Simulation summary

Compound, Space group, System, Theory, Remark, Result
"H-terminated Si(100)-(2×1), one H per surface dimer atom", -, "reaction RuCpEt(CO)2 → Ru(C5H5)(CO)2* + Et* (opening one of the surface's Si-Si bonds; RuCpEt(CO)2 = dicarbonyl(cyclopentadienyl)(ethyl)ruthenium), 1.18 nm² surface unit cell, gas-phase pressure of 10 Pa", transition-state theory on optB88-vdW//r2SCAN+rVV10, r2SCAN+rVV10 missed its lab check on sticking probabilities; with estimated vibrations, decadic logarithm of the rate coefficient in s⁻¹ for reaction out of the adsorbed state at 250 °C -6.7
amorphous 2:2:1 indium-gallium-zinc oxide, -, "O atom (bonded to 2 In, 1 Ga and 1 Zn at 1.93 to 2.30 Å), non-defective cell, melt-quench realization 6", LAK on r2SCAN geometries, such values missed their lab check; a learned potential made the glass, ¹⁷O QCC (C_Q) 2.07 MHz
"initially bare monoclinic HfO2(-111), after replacing 0.8 O per nm² by 2 Br each", -, 1.31 nm² cell, HSE06//r2SCAN+rVV10, -, highest occupied energy level of the slab with respect to vacuum -7.46 eV; E_CBM − E_vac of the slab -2.35 eV
adsorbate-free Mo(110) surface, -, "ordered monolayer of the phosphonic acid C6H6F9O3P (R-PO(OH)2 → RPO3H* + ½ H2, R = 1H,1H,2H,2H-perfluorohexyl), coverage 3.58 molecules nm⁻², 1 per surface cell", BEEF-vdW on rev-vdW-DF2 geometries, this kind of calculation missed its lab check; such changes were mostly too negative, ΔΦ -0.02 eV
aqueous-phase complexation of [PtCl₃(H₂O)]⁻ with Cl⁻ yielding [PtCl₄]²⁻ and H₂O, -, -, ωB97M-V/SMD//B3LYP-D4 with 12 explicit outer waters, this method missed its lab check; the method's mean absolute error on like measurements is 1.8 log units, log10 of the stability constant at 25 °C -0.5; standard reaction Gibbs energy at 25 °C 2.9 kJ/mol
AlH₂F* → AlHF* + H* on the Al-terminated Al₃Ti(110) surface, -, -, harmonic transition-state theory on r2SCAN+rVV10//rev-vdW-DF2, the same calculation in rev-vdW-DF2 missed its lab check on barriers, log10 of the rate constant of the forward reaction in s⁻¹ at 200 °C 9.4; log10 of the rate constant of the forward reaction in s⁻¹ at 300 °C 10.1; log10 of the rate constant of the forward reaction in s⁻¹ at 400 °C 10.6; base-10 logarithm of the per-site reverse rate constant in s⁻¹ at 300 °C and unit coverages 10.2; log10 of the reactive uptake coefficient per gas-surface collision at T = 300 °C 0.0
elementary step C₂H₂_ad → 2 CH_ad on Ir(111) with a Zn precoverage of 15.5 × 10¹⁴ atoms/cm², -, in-plane cell area 1.03 nm², rev-vdW-DF2, not checked against measurements, "reaction energy E_rxn, non-interacting separate adsorbates 1.85 eV"
cubic nickel monoaluminide, Pm3̄m, "(123)[111̄] shear loading, all other σij = 0", r2SCAN, -, strain normal to the shear plane at 1.4% shear strain -0.2 %; strain normal to the shear plane at 3.5% shear strain -0.5 %; strain normal to the shear plane at 7% shear strain -0.8 %; strain normal to the shear plane at 10.5% shear strain -0.9 %; strain normal to the shear plane at 14% shear strain -0.8 %; strain normal to the shear plane at 17.5% shear strain -0.6 %
low-density non-crystalline InGaZnO₄ (mass density 5.24 g/cm³), -, "O atom (bonded to 1 In, 1 Ga and 1 Zn; 2.26 Å from the defect) at interstitial H (charge -1; as H on metal; nearest metals Ga at 1.6 Å, Ga at 1.8 Å, Ga at 2.6 Å, Zn at 2.7 Å and Zn at 3.4 Å)", LAK on r2SCAN geometries, such values missed their lab check; a learned potential made the glass; usually not the lowest form at this charge, ¹⁷O QCC (C_Q) 4.71 MHz
amorphous In-Ga oxide (In:Ga = 1:1), -, "H atom (neighbours In at 1.77 Å (which has 4 O), In at 1.91 Å (5 O); nearest O at 2.34 and 2.67 Å) at an O vacancy holding one H (charge 0; as H on metal; the missing O was bonded to 3 In and 1 Ga; nearest metals In at 1.6 Å, Ga at 2.2 Å, In at 2.3 Å, In at 3.3 Å and Ga at 3.6 Å)", HSE06 on r2SCAN geometries, a learned potential made the glass; this form is never the stable one in HSE06, site-projected s spin magnetisation (PAW sphere) 0.003 electrons
the reaction SiF2N(CH3)2* → N(CH3)2* + SiF2* on Ni/Si-terminated NiSi(111), -, -, optB88-vdW//rev-vdW-DF2, not checked against measurements, "reaction energy E_rxn, non-interacting separate adsorbates 0.21 eV"
gas-phase dissociative electron attachment e⁻ + tBuF → tBu + F⁻, -, parent molecule: tert-butyl fluoride, CCSD(T)//ωB97X-D3(BJ), not checked against measurements, thermochemical onset at 0 K 1.63 eV
alpha-germanium selenide, -, "Cr interstitial defect, μi = μi(pure element) for every species", rev-vdW-DF2 with HSE06 band edges, a lower state may be missing; not checked against measurements, defect formation energy E^f for a mid-gap Fermi level 1.51 eV; favored charge state for the Fermi level at the gap center 1 e
4H-silicon carbide, P6₃mc, "defect pair of Ge replacing Si and a H interstitial defect, 4H polytype, charge +1, on the Si site with 4 C at 1.89 to 1.90 Å, atom: C with 1 H at 1.11 Å, 3 Si at 1.93 to 2.03 Å and 1 Ge at 2.04 Å, 1.1 Å from the defect", r2SCAN, -, ground-state Bader charge of C -2.15 e; C Bader charge variation ΔQ with respect to the perfect lattice 0.62 e
a free-standing (0001) film of 7 cation layers cut from wurtzite (P63mc) ZnO, -, bare, r2SCAN+rVV10, "not checked against measurements; unsure, as the film's gap is nearly or fully closed in r2SCAN+rVV10", vacuum level of the positively polarized surface relative to the negatively polarized surface -3.80 eV
interstitial S atom inside a free-standing 2H-WS₂ monolayer at −2% biaxial strain, -, -, r2SCAN+rVV10, the same atoms are lower as another defect; such values missed their lab check, acceptor level (0/-) above Ev 1.88 eV; acceptor level (0/-) below Ec 0.22 eV; (0/-1) transition level referenced to vacuum -3.98 eV
"lutetium-doped GaN, hexagonal BN-like polymorph with planarity enforced, 33.3% cation-site doping", -, "zero pressure, one Ga₃₂Lu₁₆N₄₈ SQS", r2SCAN+rVV10, -, effective coordination number around Ga 3.8; average length of bonds to Ga 1.995 Å; effective coordination number around Lu 4.7; average length of bonds to Lu 2.207 Å; effective coordination number around N 3.9; average length of bonds to N 2.053 Å
gaseous Sn(NH2)2⁻, -, "doublet, anion of: diamidotin", ωB97X-D3(BJ), -, Hirshfeld atomic charge of Sn -0.28 e; Hirshfeld fragment charge of each amide (NH2) ligand -0.36 e; Sn Hirshfeld spin population 0.87; lowest Hirshfeld group spin population among the amido ligands 0.06; max. Hirshfeld spin on one NH2 ligand 0.07
rutile SnO2, P42/mnm, "Er on Sn's site, charge -1", PBEsol, -, separation between the erbium atom and each of its 2 nearest oxygen atoms 2.16 Å; Er–O bond-stretching force constant (2 nearest O neighbours) 6.1 eV/Å²; interatomic distance r(Er–O) to the 3rd through 6th closest O atoms 2.19 Å; Er–O bond-stretching force constant k (3rd–6th closest O atoms) 5.7 eV/Å²
"Ru(0001), with a quarter layer of O in hcp hollows (2×2), after adsorbing 4.0 F per nm²", -, "reaction F(g) → F(surface), 1.01 nm² cell", r2SCAN+rVV10, this method missed its lab check, mean ΔE_rxn from zero up to this coverage -4.04 eV
"gadolinium-doped HfO₂ in the polar Pca2_1 phase, Gd on 6.25% of cation sites with compensating V_O on 1.56% of O sites", -, "film orientation (001), -3% biaxial strain, Hf₃₀Gd₂O₆₃ simulation cell, one quasi-random structure", PBEsol, not checked against measurements, "mean static dielectric constant at fixed strain 20.9; out-of-plane static relative permittivity of the film, strain-clamped 22.9; average high-frequency dielectric constant ε∞ 5.12; low-frequency dielectric constant along [100], the long axis, at constant strain 18.1; clamped static relative permittivity along b 21.6; low-frequency dielectric constant along [001], the polar axis, at constant strain 22.9"
ferromagnetic Ni(111) with one Ni atom at a depth of 4.0 Å replaced by I, -, -, rev-vdW-DF2, this method missed its lab check on pure metals, ΔE_sub for μ(I) = E(HI gas) − ½ E(H₂ gas) and μ(Ni) = E(FM solid Ni) 2.17 eV
one Pd atom on free-standing pristine monolayer 1H-MoSe2, -, -, HSE06+rVV10 on r2SCAN+rVV10 geometries, the same calculation in r2SCAN+rVV10 missed its lab check, "−ΔE_ads at the most stable site, relative to the free atom 2.07 eV; transition-state energy relative to the isolated atom, for passage through the sheet 1.08 eV"
solid Co(C14H20Si2) (C14H20Si2 has SMILES C[Si](C)(c1ccc[cH-]1)[Si](C)(C)[c-]1cccc1), -, "P21 molecular crystal, primitive cell of 2 formula units", rev-vdW-DF2, -, D_calc 1.409 g/cm3; unique-axis lattice constant 10.221 Å
gas-phase reaction MoO2Br2 + Si(OH)(CH3)(OSiH3)2 → MoO2(OSi(CH3)(OSiH3)2)Br + HBr, -, second reactant: a molecular model of a silanol beside a methyl; surface modeled: a low-k organosilicate, transition-state theory with Eckart tunneling on ωB97M-V//ωB97X-D3(BJ), not checked against measurements, log10 of the high-pressure-limit rate constant (cm³ molecule⁻¹ s⁻¹) at 100 °C -21.1; log10 of the high-pressure-limit rate constant (cm³ molecule⁻¹ s⁻¹) at 200 °C -20.3; log10 of the high-pressure-limit rate constant (cm³ molecule⁻¹ s⁻¹) at 300 °C -19.7; log10 of the high-pressure-limit rate constant (cm³ molecule⁻¹ s⁻¹) at 400 °C -19.3
tetragonal Al₃Hf, I4/mmm, "Al_Hf-V_Hf pair, D0₂₂ phase", r2SCAN, "not checked against measurements; its lowest form is 2 × Hf vacancy plus Al interstitial; an unusually large prefactor, for which the harmonic approximation is untested", attempt frequency ν* along the c axis (Vineyard) 1900 THz
the aqueous cleavage of the Si-Si bond of Si(GeH3)2(OH)-SiH3 (a cluster model of SiGe) by HF, -, "3 further explicit waters, etchant at 1 mol/L, associative path", PBE0-D3(BJ)/SMD//B3LYP-D4, this method missed its lab check; the change with temperature is unreliable, common logarithm of the transition-state theory (TST) rate per bond per second in 1 molar etchant at 80 °C -3.3
5-atom Al cluster on bare β-Mo₂N(001), -, "best structure from the search, no reaction with the substrate", r2SCAN+rVV10, this method missed its lab check; the slab's magnetism may be an artefact, energy gain per atom on clustering of isolated adatoms (positive if clustering is favourable) 0.24 eV; E_detach (one atom to an isolated adatom) 0.31 eV; formation energy per atom relative to the bulk metal -0.57 eV; Eb/n relative to isolated gas-phase atoms (positive = bound) 4.31 eV; energy cost of dividing into two surface-bound clusters with 3 and 2 atoms 0.42 eV
β-silicon nitride, -, "Mg replacing Si, charge 0, spin 1, about Cs symmetry, nucleus: Si with 4 N at 1.65 to 1.77 Å, 3.56 Å from the atom with the most spin, mean of 2 alike", PBEsol on HSE06 geometries, the isotropic part lacks core polarization, ²⁹Si Fermi contact term 3.16 MHz; ²⁹Si anisotropic hyperfine parameter b (with A∥ = a + 2b) -0.13 MHz
amorphous GaZnO_x (Ga/Zn = 1/5), -, "Zn atom (bonded to 4 O; 4.00 Å from the defect) at an O vacancy (charge 0; the missing O was bonded to 1 Ga and 3 Zn; nearest metals Zn at 1.3 Å, Zn at 1.6 Å, Zn at 1.8 Å, Ga at 2.3 Å and Zn at 3.3 Å)", r2SCAN, not checked against measurements; a learned potential made the glass; with the core hole its sign may differ, initial-state Zn 1s core-level binding energy shift relative to the Zn average in the defect-free film -0.11 eV; initial-state Zn 1s core-level binding energy shift relative to the same atom in the defect-free structure 0.14 eV
gaseous TiO(OH)2, -, name: dihydroxooxotitanium, binary-encounter-Bethe (BEB) theory on Hartree-Fock orbitals with an ωB97M-V threshold, not checked against measurements; its ionization threshold is unsure; Hartree-Fock's electronic state may differ from DFT's, electron-impact total ionization cross section (TICS) at 100 eV 8.21 Å²; electron-impact total ionization cross section (TICS) at 200 eV 7.12 Å²; electron-impact total ionization cross section (TICS) at 500 eV 4.49 Å²; electron-impact total ionization cross section (TICS) at 1000 eV 2.81 Å²
the gas-phase reaction Sc(OiPr)3 + H2O → Sc(OH)(OiPr)2 + iPrOH, -, -, r2SCAN-D4//PBE0-D3(BJ), not checked against measurements, "molar enthalpy of reaction, Δ_rH_m, at 298 K 9.7 kJ/mol"